When Ru$_{2}$VO$_{6}$ [P2$_{1}$/c] is calculated with r2SCAN+U, the cell volume per atom is 10.3 Å³ per atom. We ran HSE06 hybrid DFT on Al$_{4}$GeO$_{8}$ [C2/m] and found that its cell volume per atom is 9.9 Å³ per atom. When Hf$_{6}$MnCo$_{9}$Si$_{2}$ [P$\bar{3}$m1] is calculated with r2SCAN meta-GGA, the cell volume per atom is 13.6 Å³ per atom. When ZrGe$_{7}$ [Pmma] is calculated with r2SCAN meta-GGA, the cell volume per atom is 22.0 Å³ per atom. We ran r2SCAN meta-GGA on La$_{2}$Yb$_{2}$Te$_{5}$ [Cmcm] and found that its cell volume per atom is 35.0 Å³ per atom. When TiRuS$_{3}$ [Pna2$_{1}$] is calculated with r2SCAN+rVV10, the cell volume per atom is 16.3 Å³ per atom. When FeCo2Pd2Pt [Amm2] is calculated with r2SCAN meta-GGA, the cell volume per atom is 13.4 Å³ per atom. When Cr$_{4}$InGeC$_{2}$ [P6$_{3}$/mmc] is calculated with r2SCAN meta-GGA, the cell volume per atom is 12.8 Å³ per atom. When Pb2Au4O8(O2) [P2/c] is calculated with r2SCAN+rVV10, the cell volume per atom is 15.4 Å³ per atom. We ran r2SCAN meta-GGA on Ba$_{3}$Cr$_{2}$S$_{7}$ [P2$_{1}$/m] and found that its cell volume per atom is 27.2 Å³ per atom. When Li19Sc4RhGe8 [F-43m] (no spin) is calculated with r2SCAN meta-GGA, the cell volume per atom is 15.2 Å³ per atom. When Au2RuMoO6 [P21/m] is calculated with r2SCAN+U, the cell volume per atom is 16.5 Å³ per atom. When La$_{3}$CuO$_{5}$ [P1] is calculated with r2SCAN meta-GGA, the cell volume per atom is 17.8 Å³ per atom. We ran DFT (PBEsol) on HfNbFe$_{3}$Ru [R3m] and found that its cell volume per atom is 13.7 Å³ per atom. When CrFeGe [F$\bar{4}$3m] is calculated with r2SCAN meta-GGA, the cell volume per atom is 14.9 Å³ per atom. We ran r2SCAN+rVV10 on InSnBSe$_{5}$ [P$\bar{1}$] and found that its cell volume per atom is 23.6 Å³ per atom. When CrMnIr$_{4}$ [Pmmn] is calculated with DFT (PBEsol), the cell volume per atom is 13.2 Å³ per atom. When Hg2AsBr [I-42d] is calculated with r2SCAN+rVV10, the cell volume per atom is 31.7 Å³ per atom. When GaRuO$_{3}$ [P2/c] is calculated with r2SCAN meta-GGA, the cell volume per atom is 10.1 Å³ per atom. We ran r2SCAN meta-GGA on Y$_{2}$Zn$_{2}$O$_{5}$ [Pbcn] and found that its cell volume per atom is 13.4 Å³ per atom. When FeIn$_{2}$O$_{4}$(OH) [P3m1] is calculated with r2SCAN+rVV10, the cell volume per atom is 11.3 Å³ per atom. When AgAlSiS$_{4}$ [I$\bar{4}$] is calculated with r2SCAN meta-GGA, the cell volume per atom is 22.1 Å³ per atom. We ran r2SCAN meta-GGA on Mg17Ni8Ga9O17 [P4/mmm] and found that its cell volume per atom is 10.3 Å³ per atom. When CaCoCrVSe$_{6}$ [P1] is calculated with r2SCAN meta-GGA, the cell volume per atom is 21.2 Å³ per atom.